DFT results

Task: estimate the LAK on r²SCAN geometries result for an O atom (bonded to 4 In; 3.08 Å from the defect) at an O vacancy holding one H (charge +1; as H on metal; the missing O was bonded to 2 In and 1 Ga; nearest metals In at 1.9 Å, In at 2.1 Å, Ga at 2.6 Å, Ga at 3.1 Å and Ga at 3.3 Å) in In-Ga-O in the amorphous phase (In:Ga at. ratio 2:1) (remark: such values missed their lab check; a learned potential made the glass).
Answer: C_Q(¹⁷O) 1.51 MHz

Task: estimate the ωB97M-V//ωB97X-D3(BJ) result for gaseous MoCp2(NH2)2 (name: diamidobis(cyclopentadienyl)molybdenum) (remark: not checked against measurements; a ground state's spin is unsure; spin-contaminated).
Answer: vertical electron detachment energy of the anion 1.18 eV

Task: estimate the r²SCAN on HSE06 geometries result for a F–C defect pair (F(O)–C(O)) in baddeleyite-type HfO2 (charge +2, spin 1/2, on the O site with 3 Hf at a mean 2.08 Å and the O site with 3 Hf at a mean 2.08 Å, about C1 symmetry, nucleus: O with 1 C at 1.45 Å and 3 Hf at 2.20 to 2.21 Å, 1.45 Å from the atom with the most spin).
Answer: ¹⁷O C_Q -7.32 MHz and spin-up minus spin-down electron count in the atom's Voronoi cell 0.077 electrons

Task: estimate the hybrid DFT (HSE06) result for Li incorporated on the Si sublattice (Li(Si)) in β-N4Si3 (remark: the carriers may be the host's own; a charge may not be stable; the host's gap may be too narrow).
Answer: (0/+3) thermodynamic transition level above the valence band edge 0.40 eV and (0/+3) thermodynamic transition level below the conduction band edge 5.36 eV

Task: estimate the r²SCAN on r²SCAN+rVV10 geometries result for the reaction Si-O + HBr → Si-Br + H-O of one molecule with one Si-O bond in methyl-terminated OSG (SiCOH) with Me/Si ≈ 0.67 (Si27C18O45H54 cell) (at a typical Si–O–Si linkage of 150°, breaking bond 1.62 Å, target Si bonded to 3 O and 1 C, leaving O to 2 Si) (remark: barely checked against measurements; the glass is a bond-switching model; probably about 0.2 eV too low, to judge by coupled cluster on molecules).
Answer: saddle-point energy (isolated molecule + pristine glass taken as zero) 1.63 eV and E_a (from the molecule's lowest state next to the bond) 1.61 eV

Q: What does hybrid DFT (HSE06) give for an O–Al defect pair (O(i)–Al(Si)) in 4H-CSi (4H polytype, charge 0, spin 1/2, on the quasi-cubic site of Si, about Cs symmetry, nucleus: O with 1 C at 1.37 Å, 1 Si at 1.67 Å and 1 Al at 1.86 Å, part of the defect, 1.37 Å from the atom with the most spin)?
A: The net p-electron spin within the atom's projector augmented-wave sphere is 0.054 electrons.

Q: What does r²SCAN with HSE06 band edges give for Hf incorporated on the Zr sublattice (Hf(Zr)) in O2Zr (P42/nmc) (under the most favourable growth conditions for the dopant, Δμ_Hf = -0.74 eV and Δμ_Zr = -0.49 eV relative to the elemental phases) (remark: not checked against measurements)?
A: The formation energy in the +2 charge state with the Fermi level at the valence band maximum is -2.35 eV, the formation energy in the +1 charge state with the Fermi level at the valence band maximum is -0.64 eV, the formation energy in the 0 charge state with the Fermi level at the valence band maximum is 0.15 eV and the defect formation enthalpy with the Fermi energy at midgap is 0.15 eV.

Task: estimate the optB88-vdW//r²SCAN+rVV10 result for the reaction [CH3S]* + MoCl5 → Cl* + [CH3S]MoCl4 at a full inhibitor layer of methanethiol (bound by MeSH → CH3S* + ½ H2; 8.1 per nm²), less one molecule per cell, on clean tungsten (110) surface (lateral cell area: 1.48 nm²) (remark: not checked against measurements; the reference layer relaxed to a lower form).
Answer: reaction energy from the separated reactants to the separated products -0.37 eV

Q: What does DFT (r2SCAN) give for CoSi2 (Fm-3m) (CaF2 prototype, tensile axis ∥ [111], all other σ_ij = 0) (remark: the structure may change to another form before the highest stress)?
A: The bond length d of the most stretched Si–Si pair at a tensile strain of 22.5% is 3.095 Å.

Q: What does DFT (r2SCAN) give for an O vacancy holding one H in amorphous In-Ga oxide (In:Ga = 3:1) (remark: a learned potential made the glass; not checked against measurements)?
A: The σ(ΔE) over sites per H for vacancy filling from H2(g), q_empty = 0, q_filled = +1, E_F = E_CBM is 0.22 eV and the σ(ΔE) over sites per H for vacancy filling from H2(g), q_empty = +2, q_filled = +1, E_F = E_CBM is 0.45 eV.

Task: estimate the r²SCAN+rVV10 result for the reaction PH3(g) + H* → PH2* + H2(g) (exchange with a surface group; the two bonds swap partners) at a surface Si atom on H-covered Si(001)-2×1, strained by +1.5% in its plane (2.44 nm² cell) (remark: not checked against measurements).
Answer: E_ads before reaction (negative = bound) -0.22 eV, reaction energy from separated reactants to separated products -0.27 eV, energy of reaction from isolated reactants to adsorbed products, before any product desorbs -0.29 eV and desorption energy of the gaseous product 0.03 eV

Q: What does PBEsol ΔSCF on r²SCAN+rVV10 geometries give for an N atom (bonded to 2 C and Si, and to Al of the surface) of intact adsorbed SiMe3(NMe2) on bare AlN(10-10) (coverage 1.08 per nm²) (remark: not checked against measurements; at best metastable, as a reacted form is lower)?
A: The N 1s core-level shift relative to N bonded to 2 C and one Si in gas-phase SiMe3(NMe2) is 0.98 eV.